Simulation summary

Tl3InCl4 (No. 25) | r2SCAN | high-frequency dielectric constant 5.10
NaGeI3 (No. 161) | r²SCAN+rVV10 | computed bandgap energy 1.9 eV
MgAu2F12 (P-4m2) | r²SCAN, static, by perturbation theory | maximum static SHG coefficient for parallel polarizations 0.15 pm/V | static powder d_eff 0.11 pm/V
La2IrI (R-3m) | PBEsol | ρ(300 K) for 8 nm × 8 nm wire 58.3 micro-ohm cm
BaIF (Pnma) | r²SCAN, of the electrons alone, at long wavelengths | refractive index n 1.784 | birefringence 0.036
RbW2SbO8 (No. 13) | r²SCAN+rVV10 | density 6.10 g/cm3 | energy above the convex hull of competing phases 84 meV/atom | cohesive energy 5.73 eV per atom
Ti6NiSbH (Pmm2) | r2SCAN | density 5.87 g/cm3 | energy above the convex hull of competing phases 69 meV/atom | cohesive energy 4.50 eV per atom | density of states at the Fermi level 0.73 per eV per atom
NbNiP2 (No. 194) | r2SCAN | formation enthalpy -0.3 eV per atom
MoTeBr (No. 2) | HSE06+D3 | computed bandgap energy 1.1 eV
Cs2SnSbAs (No. 12) | r2SCAN | net spin moment 0.0 μB/atom
GaAl (No. 139) | PBEsol | density 4.67 g/cm3 | density of states at the Fermi level 0.36 per eV per atom
Mg2ScNbO6 (No. 146) | r²SCAN, static, by perturbation theory | static powder d_eff 4.64 pm/V | maximum static SHG coefficient for parallel polarizations 9.89 pm/V
Sb2O3 (Iba2) | r2SCAN | formation enthalpy -1.4 eV per atom [measured: Sb4O6 (senarmontite, Fd-3m): formation enthalpy = -344.3 kcal/mol (298 K)]
LiZnVO4 (No. 63), temperature: 300 | r2SCAN | maximum directional lattice thermal conductivity at 300 K from the Boltzmann transport equation with r2SCAN 4.55 W/mK | direction-averaged phonon thermal conductivity of the isotopically pure crystal at 300 K from the Boltzmann transport equation with r2SCAN 4.29 W/mK | τ_4ph⁻¹/τ_tot⁻¹ for heat-carrying modes (r2SCAN-BTE, T = 300 K) 9 % | thermal-conductivity-weighted median phonon mean free path at 300 K from r2SCAN BTE calculations 17.0 nm | κL along a at 300 K (BTE, r2SCAN) 4.25 W/mK | κL along b at 300 K (r2SCAN, phonon BTE) 3.98 W/mK
Ca2AlGe2 (No. 127) | r2SCAN | net spin moment 0.0 μB/atom
RbAlF4 (No. 127) | r2SCAN | frequency of the highest optical mode at q = 0 neglecting LO–TO splitting 678 cm-1 | wavenumber of the most intense infrared absorption band 334 cm-1 | strongest IR peak intensity normalized to the sum of all IR intensities 35 % | integrated intensity of the strongest infrared band 600 km/mol per formula unit | total integrated infrared absorption intensity per unit volume 20.74 km/mol per Å³
NiTe (No. 129) | r²SCAN+rVV10 | net spin moment 0.0 μB/atom
Na3SbO3 (I-43m) | r2SCAN | net spin moment 0.0 μB/atom
BiTaO4 (No. 2), temperature: 300 | PBEsol | maximum directional κ_lat at T = 300 K from the phonon BTE with PBEsol force constants 2.62 W/mK | average lattice thermal conductivity of the isotopically pure crystal at 300 K (BTE, PBEsol) 2.20 W/mK | proportion of heat-carrying phonon scattering caused by 4-phonon interactions at 300 K (Peierls-Boltzmann equation, DFT-PBEsol) 10 % | thermal-conductivity-weighted median phonon mean free path Λ50 at 300 K (Boltzmann transport, PBEsol) 11.6 nm
Sr2PdH6 (No. 69) | r2SCAN | net spin moment 0.0 μB/atom
SbSiSe3 (No. 148) | G₀W₀@r²SCAN (with r²SCAN's spin-orbit coupling added) | computed spin-orbit-corrected G0W0 minimum direct gap 1.10 eV | computed ΔEg (direct minus fundamental, SOC-corrected G0W0) 0.00 eV
ScRh(BO3)2 (No. 148) | r²SCAN+rVV10 | volume per atom 9 Å³ per atom
LuYTl2 (No. 225) | r2SCAN | computed bandgap energy 0.0 eV
Ba2Cu3Ag (No. 164) | r2SCAN | volume per atom 27 Å³ per atom